Computed values

amorphous SiO2 with 4.1 OH per nm², reaction O-H* + RuO4 → O-RuO3(OH)* at a full inhibitor layer of trimethoxy(phenyl)silane (bound by SiPh(OMe)3 + H* → SiC8H11O2* + CH4O; 2.1 per nm²), less one molecule per cell,, 1.45 nm² cell, gas at 10 Pa; transition-state theory on optB88-vdW//r²SCAN+rVV10 (remark: not checked against measurements; a lower path may exist; one patch of a glass that a learned potential made; the product can fall back, so it assumes a further step that takes 1 s; the reference layer relaxed to a lower form; the slab has a lower form; with estimated vibrations); log10 of the net rate per site in s⁻¹ at 150 °C, ignoring competing reactions -22.1; log10 of the net rate per site in s⁻¹ at 250 °C, ignoring competing reactions -20.2; log10 of the net rate per site in s⁻¹ at 350 °C, ignoring competing reactions -18.9
a-Si₃N₄ slab terminated by NH₂ (4.3 nm⁻²) and NH (4.3 nm⁻²), reaction N-[C2H6ClSi]* + MoCl5 → N-MoCl4* + [C2H6ClSi]Cl at a full inhibitor layer of dichlorodimethylsilane (bound by SiMe2Cl2 + H* → SiC2H6Cl* + HCl; 2.6 per nm²), 1.16 nm² slab cell, gas phase at 10 Pa; transition-state theory on HSE06-D3(BJ)//r²SCAN+rVV10 (remark: not checked against measurements; from a constrained structure, not a true saddle; its edge-sharing tetrahedra may be unusually reactive; its electronic state is in doubt; one patch of a glass that a learned potential made; the final products' energy is unknown; the slab has a lower form; with estimated vibrations); log10 of the net rate per site in s⁻¹ at 250 °C, ignoring competing reactions -30.4; log10 of the net rate per site in s⁻¹ at 400 °C, ignoring competing reactions -24.1; log10 of the net rate per site in s⁻¹ at 550 °C, ignoring competing reactions -20.1